DFT results

With DFT-HSE06, we obtain for Dy2MgTiO6 (space group P21/c) (remark: 4f levels left out) a theoretical band gap of 5.0 eV.
With DFT-HSE06, we obtain for AgCdAlTe3 (space group C222) a theoretical band gap of 1.6 eV.
Calculations on Na2HgGeTe4 (space group I-42m) with DFT-HSE06 yield a theoretical band gap of 0.6 eV.
Calculations on Cr5Se8 (space group C2/m) with DFT-r2SCAN yield a theoretical band gap of 0.0 eV.